Simulation summary

According to hybrid DFT (HSE06), the Ge_Si–H_i pair in alpha-quartz SiO2 in P3221 (charge 0, spin 1/2, about C1 symmetry, nucleus: O with 2 Si at 1.61 to 1.62 Å, 3.25 Å from the atom with the most spin) (remark: this charge is never the stable one) has a smallest-magnitude principal value of the ¹⁷O hyperfine tensor of -5.51 MHz, an intermediate-magnitude principal value of the ¹⁷O hyperfine tensor of -5.54 MHz, a ¹⁷O principal hyperfine coupling constant (largest in magnitude) of -9.64 MHz and a core contribution to the ¹⁷O Fermi contact term of 0.78 MHz.